First-principles data

| Crystal | Case | Method | Remark | Bond dissociation energy at 0 K [eV] |
|---|---|---|---|---|
| SbCl$_{3}$ + NH$_{3}$ dissociation channel of the isolated SbCl$_{3}$(NH$_{3}$) molecule | - | PBE0-D3(BJ)//ωB97X-D3(BJ) | not checked against measurements | 0.44 |
| gas-phase dissociation IrCp(C2Me2)(CO) → Ir(C2Me2)(CO) + Cp | C2Me2: 2-butyne | ωB97M-V//ωB97X-D3(BJ) | not checked against measurements | 3.80 |
| gas-phase dissociation Ru(PMe3) → Ru + PMe3 | - | B2GP-PLYP-D3(BJ)//ωB97X-D3(BJ) | not checked against measurements; spin-contaminated; an atom's spin-orbit lowering may be too small | 1.61 |
| reaction PHF$_{2}$(g) → PHF(g) + F(g) | - | ωB97M-V//ωB97X-D3(BJ) | not checked against measurements | 5.24 |
| the gas-phase dissociation C2H3F → CH2=CF + H | parent molecule: fluoroethylene | ωB97M-V//ωB97X-D3(BJ) | not checked against measurements | 4.80 |
| reaction ZrFCl(g) → ZrF(g) + Cl(g) | - | PBE0-D3(BJ)//ωB97X-D3(BJ) | not checked against measurements; a ground state's spin is unsure | 5.38 |
| gas-phase dissociation V(OiPr)2 → V(OiPr) + OiPr | - | PBE0-D3(BJ)//ωB97X-D3(BJ) | not checked against measurements | 4.69 |
| reaction W(O)H$_{2}$(g) → W(O)H(g) + H(g) | - | PBE0-D3(BJ)//ωB97X-D3(BJ) | not checked against measurements | 3.22 |
| the gas-phase dissociation AlBr3(py) → AlBr2(py) + Br | py: pyridine | ωB97M-V//ωB97X-D3(BJ) | not checked against measurements | 4.61 |
| reaction CBr$_{3}$I(g) → CBr$_{3}$(g) + I(g) | - | r2SCAN-D4//ωB97X-D3(BJ) | not checked against measurements | 1.44 |
| the gas-phase dissociation AlPhCl2 → AlPhCl + Cl | - | r2SCAN-D4//ωB97X-D3(BJ) | not checked against measurements | 5.05 |
| the gas-phase dissociation Rh(C2H4) → Rh + C2H4 | - | r2SCAN-D4//ωB97X-D3(BJ) | not checked against measurements; a ground state's spin is unsure; an atom's spin-orbit lowering may be too small | 1.91 |